| Formula | System | Functional | Remark | E_sol (from bixbyite Y2O3, releasing m-HfO2) [eV per Y] |
|---|---|---|---|---|
| a free-standing (111) film of 6 cation layers cut from polar orthorhombic (Pca21) Hf0.5Zr0.5O2 | polar axis c, Hf and Zr in alternate planes, with 1 × (OH⁻ added on the positive face and H⁺ added on the negative face), doped with 2 Y for Hf and 1 O vacancy per 45 Å² cell, dopants in the outermost cation layer at the polarization's negative face | r2SCAN on r2SCAN+rVV10 geometries | not checked against measurements; includes a lasting rearrangement of the host | -0.455 |